Computed values

With r2SCAN+rVV10, we obtain for the reaction O-H* + O-Al(NMe2)2* → (O)2Al(NMe2)* + HNMe2 (later ligand exchange; following O-H* + Al(NMe2)3 → O-Al(NMe2)2* + HNMe2; the grafted Al is bonded to one O and one OH of the surface) on amorphous SiO2 surface with 4.1 OH groups per square nanometer (simulation box cross-sectional area: 1.45 nm2) (remark: may be largely strain; one patch of a glass that a learned potential made) a highest occupied level of the slab relative to the vacuum level after the reaction and removal of any gaseous product of -7.12 eV, an energy of the slab's lowest unoccupied state relative to the vacuum level after reaction and removal of any gas-phase product of -1.57 eV and a change in outward dipole moment per cell from the pre-reaction to the post-reaction surface (any gaseous product removed) of 0.17 e Å.